We ran r²SCAN+rVV10 on the reaction B-N + HCl → B-Cl + H-N of one molecule with one B-N bond in amorphous sp² network of BN (with the unreacted molecule adjacent to a single typical 1.44 Å bond, target B 3-fold coordinated by N, leaving N 3-fold by B at 110° and 119° to the bond) (remark: the glass is a bond-switching model) and found that its distance from the attacked B to the leaving N is 1.44 Å, its distance from the attacked B to the molecule's Cl is 4.07 Å, its distance from the molecule's Cl to the transferred H is 1.30 Å and its distance from the leaving N to the transferred H is 3.87 Å.